First-principles data

compound; symmetry; system; theory; remark; result
low quartz (SiO₂); -; zirconium substitutional on silicon neighboring an oxygen vacancy, charge 0, atom: Zr with 3 O at 1.92 to 1.94 Å, part of the defect; DFT-r2SCAN; the vacancy's electrons may be shared out unevenly; ground-state q_Bader(Zr) 2.41 e
monoclinic ZrO₂; P2₁/c, No. 14; zirconium self-interstitial, net charge +4 e; DFT-r2SCAN; -; "Bader effective charge of an individual Zr atom at a distance of 2.7 Å from the defect center 2.56 e; average partial charge from Bader analysis of 3 zirconium atoms 3.0 Å away from the defect center 2.62 e; Bader effective charge of an individual Zr atom at a distance of 3.2 Å from the defect center 2.65 e; Bader effective charge of an individual O atom at a distance of 3.3 Å from the defect center -1.35 e; Bader effective charge of an individual Zr atom at a distance of 3.3 Å from the defect center 2.67 e; Bader effective charge of an individual O atom at a distance of 3.4 Å from the defect center -1.35 e"
W; Im3̄m, No. 229; Zr_W at the unstable stacking fault along the 1/2[11̄1] slip path on (110); DFT-r2SCAN; -; "Bader charge of Zr at the site nearest the fault plane 1.29 e; nearest-neighbor distance of Zr on the site nearest the fault plane 2.801 Å; Bader charge on Zr in the bulk-like region far from the fault 1.30 e; shortest bond length of Zr in the bulk-like region away from the fault 2.788 Å; defect relaxation volume away from the fault, in the bulk-like region 4.2 Å3"
Re; P6₃/mmc, No. 194; substitutional Zr solute on the Re site at the (0001) deformation fault (I2); DFT-r2SCAN; -; "Bader charge of Zr at the site nearest the fault plane 1.55 e; nearest-neighbor distance of Zr on the site nearest the fault plane 2.838 Å; Bader charge on Zr in the bulk-like region far from the fault 1.51 e; shortest bond length of Zr in the bulk-like region away from the fault 2.825 Å; defect relaxation volume away from the fault, in the bulk-like region 6.9 Å3"
lone zirconium adatom on suspended monolayer 1H-WS₂ with a tungsten monovacancy; -; at its landing site; r2SCAN+rVV10; -; "QTAIM charge of Zr 1.91 e; local magnetic moment on the Zr atom from Hirshfeld partitioning 0.00 Bohr magnetons; net spin magnetization 0 Bohr magnetons; shortest Zr–S interatomic distance 2.51 Å; shortest Zr–W interatomic distance 3.21 Å"
α-Al2O3; R-3c; Zr on Al's site next to interstitial H, charge 0, atom: Zr with 1 H at 1.73 Å and 6 O at 2.02 to 2.19 Å, part of the defect; DFT-r2SCAN; -; ground-state q_Bader(Zr) 2.46 e
amorphous Si₃N₄ slab terminated by NH₂ (4.3 nm⁻²) and NH (4.3 nm⁻²); -; Zr atom (bonded to 4 Cl, and to 2 N of the surface) of intact adsorbed ZrCl4, θ = 0.86 nm⁻²; r2SCAN on r2SCAN+rVV10 geometries; "one small patch, and a learned potential made the glass; the surface is metastable, as it has a lower form"; Bader atomic charge q(Zr) in the electronic ground state 2.42 e
lone zirconium atom on a free-standing one-layer 1T-SnS₂ membrane with one missing S atom in the top face; -; adatom site after deposition from below; r2SCAN+rVV10; -; "QTAIM charge of Zr 1.82 e; local magnetic moment on the Zr atom from Hirshfeld partitioning 0.00 Bohr magnetons; net spin magnetization 0 Bohr magnetons; shortest Zr–S interatomic distance 2.39 Å; shortest Zr–Sn interatomic distance 2.85 Å"